Computed values

With DFT-r2SCAN, we obtain for Hf2RhNi3Al2 (P3m1) a DOS within ~0.2 eV of E_F of 0.578 states/eV per atom.